Simulation summary

formula & symmetry & case & theory & result \\
\hline
HgZnTe2 & #115 & biaxially strained by -3% in the (110) plane & PET-OMat-S (machine-learned potential) & lowest zone-center optical phonon frequency (negative if imaginary) 28.79 cm-1 \\
Pb2CGe & #156 & - & PET-OMat-S (machine-learned potential) & G_H 13.77 GPa; aggregate Young's modulus Y (VRH) 37.53 GPa; elastic stiffness constant C11 58.99 GPa; elastic stiffness constant C12 35.83 GPa; elastic stiffness constant C13 38.76 GPa; elastic stiffness constant C33 67.99 GPa \\